[HSEsol] Hf3Mn2Pd (space group P4/mmm), (110) surface, 6.7 Å film (remark: doubtful: it includes the strain energy of another functional's geometry): surface energy γ = 1.52 J/m2
[r²SCAN] In2Te (space group P-3m1) (remark: doubtful): density of electronic states g(E) within roughly 0.4 eV on either side of the Fermi level = 0.265 states/eV per atom
[HSE06] 2H-copper aluminum dioxide, Pb at the Cu position (Pb_Cu), 1/8 substitution: substitutional energy = 2.18 eV
[r²SCAN] Au₅In₂Sb₂ (space group P3̄m1, no. 164), (112̄0) surface, thickness t = 6.1 Å (remark: doubtful: the cell's symmetry or starting geometry may have kept it from a lower structure): surface energy γ = 0.64 J/m2
[r²SCAN] CrWTiHf2N5 (space group Imm2) (remark: doubtful): enthalpy of formation = -1.33 eV per atom
[HISS] ordered Mg₀.₅Zn₀.₅S (space group Pnma, no. 62), (010) surface, thickness t = 3.7 Å (remark: doubtful: the cells may differ in a second way, such as a distortion that only some of them made, so their differences needn't come from the stated change): VBM depth below vacuum = 7.56 eV
[r²SCAN] Cd3S2Te (space group P3m1), (11-20) surface, 6.4 Å film: electron affinity χ = 3.87 eV
[HSE06] CsTlO2 (space group R-3m), (11-20) surface, 5.3 Å film: electron affinity χ = 1.91 eV